Ni₅Ge (space group C2/m, no. 12), (100) facet, 7.4 Å slab | PET-OMat-S (machine-learned potential) | surface energy: 2.22 J/m2